{"formula": "CuPtAsS2(010) surface", "sg": "Cmc21, #36", "xc": "the study of adsorption in HSE06 (starting from r²SCAN's structures)", "remark": "at this coverage", "adsorption energy of H by HSE06 [eV]": 0.57, "adsorption energy of H less that of S by HSE06 [eV]": -0.32}
{"formula": "AgZn2InS4", "sg": "I-4, #82", "xc": "the study of doping limits (r²SCAN, against HSE06's band edges)", "p-type doping limit above the valence-band top [eV]": 0.64, "n-type doping limit below the conduction-band bottom [eV]": 0.208}
{"formula": "NaScHfO4", "sg": "Pmc21, #26", "xc": "DD-r²SCANH with spin-orbit coupling", "calculated band gap [eV]": 7.04}
{"formula": "TiOF", "sg": "P4/mmm", "xc": "r²SCAN", "volume [Å³ per atom]": 10.7}